rev-vdW-DF2 with HSE06 band edges predicts that substitutional Sc on the Ga site in ordered Ga0.5Al0.5Sb (space group P-4m2) (an ordered alloy, with the pure elements as reservoirs) (remark: not checked against measurements) has a defect formation enthalpy with the Fermi energy at midgap of -0.10 eV and a defect charge state q (EF at midgap) of 0.00 e.
r2SCAN+rVV10 with HSE06 band edges predicts that a P interstitial defect in ordered GeSe0.25S0.75 (space group P-1) (an ordered alloy, with the pure elements as reservoirs) (remark: a lower state may be missing; not checked against measurements) has a defect formation enthalpy with the Fermi energy at midgap of 1.15 eV and a defect charge state q (EF at midgap) of -1 e.
rev-vdW-DF2 with HSE06 band edges gives substitutional Ba on the Zr site in ordered Hf0.5Zr0.5O2 (space group P2_1) (an ordered alloy, with the pure elements as reservoirs) (remark: not converged with the cell's size; not checked against measurements) a defect formation enthalpy with the Fermi energy at midgap of 5.26 eV and a defect charge state q (EF at midgap) of -2 e.
hybrid DFT (HSE06) gives substitutional P on the O site in monoclinic zirconia (on the 4e site with 3 Zr + 1 O neighbours at a mean 2.21 Å, with the pure elements as reservoirs) (remark: not checked against measurements) a defect formation enthalpy with the Fermi energy at midgap of 6.08 eV, a defect charge state q (EF at midgap) of 5 e, a formation energy in the +5 charge state with the Fermi level at the valence band maximum of -7.14 eV, a formation energy in the +3 charge state with the Fermi level at the valence band maximum of -1.78 eV, a formation energy in the +1 charge state with the Fermi level at the valence band maximum of 4.25 eV and a formation energy in the -1 charge state with the Fermi level at the valence band maximum of 11.29 eV.
rev-vdW-DF2 with HSE06 band edges gives substitutional K on the Hf site in hafnium silicate (HfSiO4) (space group I4_1/amd) (with the pure elements as reservoirs) (remark: not checked against measurements) a defect formation enthalpy with the Fermi energy at midgap of 8.85 eV and a defect charge state q (EF at midgap) of -3 e.
hybrid DFT (HSE06) gives C on Si's site in beta-Si3N4 (space group P63/m) (with the pure elements as reservoirs) (remark: not checked against measurements) a defect formation enthalpy with the Fermi energy at midgap of 5.83 eV, a defect charge state q (EF at midgap) of 0.00 e, a formation energy in the +1 charge state with the Fermi level at the valence band maximum of 5.39 eV, a formation energy in the 0 charge state with the Fermi level at the valence band maximum of 5.83 eV and a formation energy in the -2 charge state with the Fermi level at the valence band maximum of 14.34 eV.
r2SCAN+rVV10 with HSE06 band edges gives interstitial Cu in α-MoO3 (space group Pnma) (with the pure elements as reservoirs) (remark: a lower state may be missing; not checked against measurements) a defect formation enthalpy with the Fermi energy at midgap of -0.68 eV and a defect charge state q (EF at midgap) of 2 e.
hybrid DFT (HSE06) predicts that substitutional Mn on the Te site in alpha-tellurium dioxide (with the pure elements as reservoirs) (remark: a hybrid suits this metal reservoir poorly; not checked against measurements) has a defect formation enthalpy with the Fermi energy at midgap of -2.22 eV, a defect charge state q (EF at midgap) of -2 e, a formation energy in the +3 charge state with the Fermi level at the valence band maximum of -1.27 eV, a formation energy in the +2 charge state with the Fermi level at the valence band maximum of -1.25 eV, a formation energy in the 0 charge state with the Fermi level at the valence band maximum of -0.97 eV and a formation energy in the -1 charge state with the Fermi level at the valence band maximum of 0.00 eV.